Computed values

## (C6O2Cl4)(Cl2) in P2_1/c
r2SCAN+D4 results
heat of formation: -0.23 eV/atom

## MgCrP2O7 in C2
r2SCAN+U results
heat of formation: -2.60 eV/atom

## SrB2C2 in I4/mcm
r2SCAN results
heat of formation: -0.37 eV/atom

## LiLaGeO4 in I-4
PBE results
heat of formation: -2.43 eV/atom

## GeAs4Te4 in P-3m1
r2SCAN+rVV10 results
heat of formation: 0.04 eV/atom

## Rb-Sn-Bi compound RbSnBi in P6_3mc, no spin
PBE results
heat of formation: -0.28 eV/atom

## ScWC2 in R-3m
PBE results
heat of formation: -0.39 eV/atom

## LiAl2Te3I in Cm
HSEsol results
heat of formation: -0.76 eV/atom